First-principles data

* V<sub>11</sub>Ti<sub>2</sub> (R-3m), neutral vacant Ti site, 52-atom cell, V-rich: hybrid DFT (HSE06) (remark: doubtful: it includes the strain energy of another functional's geometry) defect formation energy 3.97 eV
* Ni<sub>4</sub>Pt<sub>3</sub> (010) (Immm), 7.1 Å film: WC work function 4.87 eV